DFT results

LaHfCu (P4/nmm) by r2SCAN => DOS at the Fermi level 0.88 per eV per atom
Ni₃Pt₃Al₂ (Pmmm) by r2SCAN => DOS at the Fermi level 0.44 per eV per atom
TaNb2Mo (P4/mmm) by r2SCAN => DOS at the Fermi level 1.05 per eV per atom
Sr₂Ag₂Ge (C2/m) by r2SCAN => DOS at the Fermi level 0.53 per eV per atom
Ta₄Nb₂Ga₃C₃ (C2/c) by r2SCAN => DOS at the Fermi level 0.39 per eV per atom
La₃ZnAl₃ (C2/m) by r2SCAN => DOS at the Fermi level 0.60 per eV per atom
V4AlC2As (P-6m2) by r2SCAN => DOS at the Fermi level 0.49 per eV per atom
Ti₅TaNb₆ (Cmmm) by r2SCAN => DOS at the Fermi level 1.31 per eV per atom
YPd₈Pt₄ (I4/mmm) by r2SCAN => DOS at the Fermi level 1.06 per eV per atom
Zr₄Ni₃Pt (Pmm2) by r2SCAN => DOS at the Fermi level 0.48 per eV per atom
SrPtBi (I4₁md) by r2SCAN+rVV10 => DOS at the Fermi level 0.35 per eV per atom
SrCuVSe₃ (P2₁/m) by r2SCAN => DOS at the Fermi level 0.36 per eV per atom
MnNi4Ge (C2/m) by r2SCAN => DOS at the Fermi level 0.47 per eV per atom
La₄Pd₁₂In (Im3̄m) by r2SCAN => DOS at the Fermi level 0.32 per eV per atom
CaTiAs (P4/nmm) by r2SCAN => DOS at the Fermi level 0.13 per eV per atom
ErCd3 (Cmcm) by r2SCAN => DOS at the Fermi level 0.41 per eV per atom
C₂₆H₁₈Mn₄N₂₀O₁₀ (P1̄) by r2SCAN+rVV10 => DOS at the Fermi level 0.12 per eV per atom
Ba₂LaCu₆ (P6/mmm) by r2SCAN => DOS at the Fermi level 0.62 per eV per atom
BaCm(PO₄)₂ (C2/c) by r2SCAN => DOS at the Fermi level 0.44 per eV per atom
Ba₃Pd₈In (R3m) by r2SCAN => DOS at the Fermi level 0.40 per eV per atom
SrPb₃ (Pm3̄m) by r2SCAN => DOS at the Fermi level 0.25 per eV per atom
K₂AgSnBr₆ (I4/m) by r2SCAN+rVV10 => DOS at the Fermi level 0.17 per eV per atom
RhPtGe₂ (Pmn2₁) by r2SCAN => DOS at the Fermi level 0.14 per eV per atom
LuCuAl (P6̄2m) by r2SCAN => DOS at the Fermi level 0.54 per eV per atom
Sc₂IrPt (Fm3̄m) by r2SCAN => DOS at the Fermi level 0.50 per eV per atom
TiMn₁₂ (P4̄m2) by r2SCAN => DOS at the Fermi level 0.44 per eV per atom
YSc₂P₃ (P3̄m1) by r2SCAN => DOS at the Fermi level 0.096 per eV per atom
Ni₆AlSi (P4/mmm) by r2SCAN => DOS at the Fermi level 0.63 per eV per atom
CaPd₇Ge₂ (I4/mmm) by r2SCAN => DOS at the Fermi level 0.35 per eV per atom
Sr2Pd3CuGa4 (P-4m2) by r2SCAN => DOS at the Fermi level 0.47 per eV per atom
NiAuSb4 (P21/c) by r2SCAN => DOS at the Fermi level 0.49 per eV per atom
Cu2P3O10 (P21/m) by r2SCAN => DOS at the Fermi level 0.14 per eV per atom